Computed values

Ti3RuPd4 (P4/mmm, no. 123) by DFT (PBEsol) (remark: without LO-TO splitting) -> highest zone-center phonon 303 cm-1
ZrHfSe2Te2 (P2/m) by optB86b-vdW -> calculated band gap 0.0 eV